{"formula": "monoclinic Fe6Ba2KAs6", "sg": "C2/m", "xc": "DFT-PBE", "largest local spin magnetic moment μ_spin [Bohr magnetons]": 1.720}
{"formula": "orthorhombic VTaO4", "sg": "Pmn2_1", "xc": "SCAN", "largest local spin magnetic moment μ_spin [Bohr magnetons]": 1.915}
{"formula": "Cd2FeHgTe4", "sg": "Pmm2", "case": "+2.25% uniaxial strain along [010]", "xc": "DFT-HSE06", "largest local spin magnetic moment μ_spin [Bohr magnetons]": 3.639, "energy relative to the unstrained structure [meV/atom]": 2.255, "uniaxial stress σ (positive in tension) [GPa]": 0.948}
{"formula": "monoclinic CoRbSe2", "sg": "C2/c", "xc": "DFT-HSE06", "largest local spin magnetic moment μ_spin [Bohr magnetons]": 2.329}
{"formula": "Ce2S2Te", "sg": "P-3m1", "xc": "PBEsol+SOC", "largest local spin magnetic moment μ_spin [Bohr magnetons]": 0.861, "maximum absolute m_orb over all atomic sites [Bohr magnetons]": 0.926}
{"formula": "CaCuTiH6", "sg": "F-43m", "xc": "DFT-PBEsol", "largest local spin magnetic moment μ_spin [Bohr magnetons]": 0.686}
{"formula": "monoclinic MnCdSe2", "sg": "Cm", "case": "+1.6% (001) biaxial strain", "xc": "DFT (LDA)", "largest local spin magnetic moment μ_spin [Bohr magnetons]": 4.075}
{"formula": "RbFeF6", "sg": "R-3m", "case": "spins 120° spiral", "xc": "WC", "largest local spin magnetic moment μ_spin [Bohr magnetons]": 2.347, "energy relative to the FM-initialized state [meV per Fe atom]": -1.704}
{"formula": "RuAgF6", "sg": "R-3", "case": "-2.4% uniaxial strain along [0001]", "xc": "SCAN", "remark": "doubtful: the run may have ended in a false, metastable or unconverged electronic or spin state", "largest local spin magnetic moment μ_spin [Bohr magnetons]": 0.373}
{"formula": "orthorhombic VBa2O3H", "sg": "Immm", "case": "under 12 GPa", "xc": "DFT-r2SCAN", "remark": "doubtful: the result may have an error that comes from the set-up or the analysis", "largest local spin magnetic moment μ_spin [Bohr magnetons]": 1.405}
{"formula": "Sr2CrTaO6", "sg": "Fm-3m", "case": "spins alternating (001) planes", "xc": "r2SCAN0", "largest local spin magnetic moment μ_spin [Bohr magnetons]": 2.831}
{"formula": "monoclinic V3Mg2O8", "sg": "C2/m", "case": "+3% biaxial (001) strain at constant perpendicular cell length", "xc": "WC", "largest local spin magnetic moment μ_spin [Bohr magnetons]": 0.793}